{"formula": "reaction Al(C2H5)(Cp)* → Al(C2H5)* + (Cp)* on Al/Co-terminated CoAl(110)", "xc": "optB88-vdW//rev-vdW-DF2", "remark": "this method puts whole depositions too far uphill", "ΔE of reaction with adsorbates at infinite separation [eV]": 0.15}
{"formula": "bare Rh(111)", "case": "surface Rh atom (bonded to 9 Rh, and to O of the adsorbate; 0.1 Å above the adsorbate-free surface's top heavy atom; one of 3 alike) beside adsorbed atomic O, coverage 1.01 per nm²", "xc": "RPBE ΔSCF on r2SCAN+rVV10 geometries", "BE(Rh 3d5/2) relative to the Fermi edge with single-line experimental calibration [eV]": 307.08, "binding energy offset of the rhodium 3d5/2 photoemission peak from the substrate's own peak [eV]": -0.14}
{"formula": "gas-phase dissociative ionization e⁻ + ZnCl2(py) → ZnCl(py)⁺ + Cl + 2 e⁻", "case": "py: pyridine", "xc": "r2SCAN-D4//ωB97X-D3(BJ)", "remark": "not checked against measurements", "thermochemical threshold E_th(0 K) [eV]": 10.38}
{"formula": "hydroxylated α-cristobalite SiO2(101) (single silanols, 4.9 OH/nm²)", "case": "surface O atom (bonded to H and Si, and to Hf of the adsorbate; 0.1 Å above the adsorbate-free surface's top heavy atom) beside the adsorbed product of the step Ge-O-H* + Hf(NMe2)4 → Ge-O-Hf(NMe2)3* + HNMe2 (earlier: GeCl4 binds at O-H and loses Cl as HCl, then H2O replaces the grafted group's Cl with OH, releasing HCl (three times)), surface coverage 0.61 nm⁻²", "xc": "r2SCAN+rVV10", "remark": "the product may have lower forms", "bond distance R(O–H) [Å]": 0.97, "bond distance R(O–Si) [Å]": 1.65, "bond length between surface O and adsorbate Hf [Å]": 2.38}
{"formula": "amorphous multicomponent oxide with In, Ga and Zn cations in a mole ratio of 2:1:1", "case": "O atom (bonded to 2 In and 2 Zn; 2.89 Å from the defect) at an O vacancy (charge 0; the missing O was bonded to 3 In and 1 Zn; nearest metals Zn at 1.7 Å, In at 2.1 Å, In at 2.1 Å, In at 2.6 Å and In at 3.5 Å)", "xc": "LAK on r2SCAN geometries", "remark": "such values missed their lab check; a learned potential made the glass", "¹⁷O C_Q [MHz]": 1.49}
{"formula": "gas-phase electron-impact dissociative ionization ReO2Br + e⁻ → Br⁺ + ReO2 + 2e⁻", "xc": "r2SCAN-D4//ωB97X-D3(BJ)", "remark": "not checked against measurements", "thermochemical threshold E_th(0 K) [eV]": 16.02}
{"formula": "interstitial C near the interface of SiO2 on the polar faces of 4H-SiC", "case": "4.2 Å into the 4H-SiC from interface 1, the Si face, (0001), of 4H-SiC against SiO2, bonded to 1 C + 2 Si at charge +2, bonded to 1 C + 3 Si at charge -2, Fermi level at the VBM of 4H-SiC, against graphite", "xc": "DFT-HSE06", "remark": "one site in one model; its depth differs with its charge; not checked against measurements", "formation energy, charge state -1 [eV]": 8.61, "formation energy, charge state -2 [eV]": 11.79}
{"formula": "amorphous multicomponent oxide with In, Ga and Zn cations in a mole ratio of 2:2:1", "case": "H atom (neighbours Zn at 2.03 Å (which has 4 O), Zn at 2.06 Å (4 O); nearest O at 2.22 and 2.51 Å) with the most spin in its sphere at interstitial H (charge 0; as H on metal; nearest metals Zn at 2.0 Å, Zn at 2.1 Å, Ga at 2.8 Å, Zn at 2.9 Å and Ga at 3.0 Å)", "xc": "DFT-r2SCAN", "remark": "a learned potential made the glass; this form is never the stable one in HSE06", "spin-up minus spin-down s-electron count in the atomic PAW sphere [electrons]": 0.305}
{"formula": "bare Si0.25Ge0.75(001)-2×1 surface", "case": "reaction SiH4(g) → SiH3* + H* (dissociative adsorption) at the two atoms of one dimer (bare Si and bare Si), A = 2.51 nm² per surface cell", "xc": "r2SCAN+rVV10", "remark": "this method missed its lab check on barriers; one random arrangement of the alloy", "activation barrier from the adsorbed state [eV]": 0.22, "transition-state energy relative to the separated reactants [eV]": -0.12, "reverse barrier [eV]": 2.10, "energetic span of the reaction path (largest rise from any state to a later one) [eV]": 0.22}
{"formula": "amorphous In-Ga oxide (In:Ga = 1:1)", "case": "In atom (bonded to 5 O and 1 H; to 6 O without the defect; 2.01 Å from the defect) at an O vacancy holding one H (charge +1; as H on metal; the missing O was bonded to 1 In and 2 Ga; nearest metals Ga at 1.7 Å, In at 2.2 Å, Ga at 2.8 Å, In at 3.4 Å and Ga at 3.6 Å)", "xc": "DFT-r2SCAN", "remark": "such values missed their lab check, which had only other elements; a learned potential made the glass; includes a lasting rearrangement of the glass", "quadrupole coupling constant C_Q of ¹¹⁵In [MHz]": -197, "EFG asymmetry parameter η": 0.69}
{"formula": "aqueous equilibrium [Fe(C2H7NO)(H2O)5]³⁺ ⇌ [Fe(C2H6NO)(H2O)4]²⁺ + H2O + H⁺", "case": "ligand, in any protonation state: ethanolamine", "xc": "ωB97M-V/C-PCM//B3LYP-D4 with no outer waters and a literature proton hydration energy", "remark": "the same calculation in ωB97M-V/SMD missed its lab check", "acid dissociation exponent at 25 °C": -8.4}
{"formula": "gaseous [AlMe2(OMe)]2", "xc": "PBE0-D3(BJ)", "total dipole moment [D]": 0.05, "E(HOMO) [eV]": -7.03, "calculated HOMO-LUMO separation [eV]": 6.64, "zero point energy [kJ mol⁻¹]": 601.3, "standard-state entropy at 298 K [J/(mol K)]": 577, "harmonic frequency of the strongest IR band [cm⁻¹]": 717}